{"formula": "diamond cubic Si", "sg": "Fd-3m", "case": "Al on Si's site next to interstitial Ni, charge 0, spin 1/2, about Cs symmetry, nucleus: Si with 1 Ni at 2.31 Å, 3 Si at 2.34 to 2.37 Å and 1 Al at 2.56 Å, 2.31 Å from the atom with the most spin, mean of 2 alike", "xc": "DD-PBE0 on HSE06 geometries", "spin density integrated over the atom's Voronoi cell [electrons]": 0.085}
{"formula": "4H-SiC", "case": "point defect F_C, 4H polytype, charge 0, spin 1/2, on the quasi-cubic site of C, about Cs symmetry, nucleus: Si with 4 C at 1.88 to 1.89 Å, 4.93 Å from the atom with the most spin, mean of 2 alike", "xc": "DD-PBE0 on HSE06 geometries", "spin density integrated over the atom's Voronoi cell [electrons]": 0.008}
{"formula": "monoclinic HfO2", "sg": "P21/c", "case": "Ru on Hf's site, charge +1, spin 3/2, about C1 symmetry, nucleus: Hf with 7 O at 2.03 to 2.22 Å, 3.18 Å from the atom with the most spin", "xc": "HSE", "spin density integrated over the atom's Voronoi cell [electrons]": 0.002, "s-orbital spin population in the atom's PAW sphere [electrons]": 0.001, "atomic p spin population ρp (PAW sphere) [electrons]": 0.001, "d-orbital spin population in the atom's PAW sphere [electrons]": -0.001}
{"formula": "zinc blende SiGe", "case": "point defect Ge_i, an ordered alloy, charge +1, spin 1/2, about Cs symmetry, nucleus: Si with 4 Ge at 2.40 to 2.41 Å, 4.62 Å from the atom with the most spin", "xc": "PBEsol on HSE06 geometries", "remark": "this charge is never the stable one", "spin density integrated over the atom's Voronoi cell [electrons]": 0.029}
{"formula": "wurtzite AlN", "sg": "P63mc", "case": "O on N's site next to a vacancy of Al, charge +1, spin 3/2, about Cs symmetry, nucleus: Al with 4 N at 1.87 to 1.88 Å, 1.88 Å from the atom with the most spin, mean of 2 alike, the higher in isotropic coupling's size of 2 such", "xc": "r2SCAN on HSE06 geometries", "remark": "a state with opposed spins is lower; the ground state is unsure", "spin density integrated over the atom's Voronoi cell [electrons]": -0.001}
{"formula": "α-quartz SiO2", "case": "point defect N_i, charge 0, spin 1/2, about C1 symmetry, nucleus: Si with 3 O at 1.60 to 1.61 Å and 1 N at 1.74 Å, 2.41 Å from the atom with the most spin", "xc": "DD-PBE0 on HSE06 geometries", "spin density integrated over the atom's Voronoi cell [electrons]": 0.009}
{"formula": "β-Si3N4", "case": "H_i–V_N center, charge -3, spin 1/2, on the N site with 3 Si at a mean 1.74 Å, about Cs symmetry, nucleus: Si with 4 N at 1.71 to 1.75 Å, 5.01 Å from the atom with the most spin, mean of 2 alike", "xc": "HSE", "spin density integrated over the atom's Voronoi cell [electrons]": 0.015, "s-orbital spin population in the atom's PAW sphere [electrons]": 0.006, "atomic p spin population ρp (PAW sphere) [electrons]": 0.007, "d-orbital spin population in the atom's PAW sphere [electrons]": 0.001}
{"formula": "GaAs", "case": "H_i–V_As center, charge -1, spin 1/2, about C1 symmetry, nucleus: Ga with 3 As at 2.48 to 2.50 Å and 1 H at 2.56 Å, with the most spin", "xc": "DD-PBE0 on HSE06 geometries", "remark": "this charge is never the stable one", "spin density integrated over the atom's Voronoi cell [electrons]": 0.321}